r2SCAN run on a-Fe0.79B0.16P0.05 (remark: a learned potential made the glass) finished: ρ = 7.266 g cm⁻³, ⟨CN⟩ = 12.2, average bond length = 2.487 Å, formation energy per atom (E_form) = -0.00863 eV per atom
r2SCAN+rVV10 run on melt-quenched amorphous aluminum silicon boron oxynitride (Al0.8Si0.15B0.05O1.393N0.121) (remark: a learned potential made the glass) finished: ρ = 3.075 g cm⁻³, Young's modulus of elasticity = 154 GPa, mean coordination of the cations = 4.40, average bond length = 1.782 Å, formation energy per atom (E_form) = -2.97 eV per atom
r2SCAN+rVV10 run on melt-quenched amorphous lanthanum lutetium oxynitride (La0.77Lu0.23O1.206N0.196) (remark: a learned potential made the glass) finished: ρ = 6.734 g cm⁻³, Young's modulus of elasticity = 80.6 GPa, mean coordination of the cations = 5.78, average bond length = 2.404 Å, formation energy per atom (E_form) = -3.30 eV per atom
r2SCAN+rVV10 run on melt-quenched amorphous Te0.56Ge0.24Sb0.2 (remark: a learned potential made the glass) finished: ρ = 5.686 g cm⁻³, Young's modulus of elasticity = 23.1 GPa, ⟨CN⟩ = 2.84, average bond length = 2.808 Å, formation energy per atom (E_form) = 0.0294 eV per atom